DFT results

At the DFT (r2SCAN) level, rhombohedral CsNa2Cu3P2 (R-3m) shows a first-neighbor distance r(Cu–P) of 2.25 Å, a first-neighbor distance r(Na–P) of 3.02 Å and a first-neighbor distance r(Cs–P) of 3.72 Å.
According to DFT (r2SCAN), NiCu3 (R-3m) has a volume dependence of the magnetic moment, ∂ln m/∂ln V of 1.93 and a bulk modulus −V(∂P/∂V) of 178 GPa.